{"compound": "SbOCl", "space_group": "P21/c, No. 14", "system": "(100) facet, Cl-terminated, with Sb and Cl beneath, from the bulk band edges", "method": "r2SCAN", "EA [eV]": 3.53}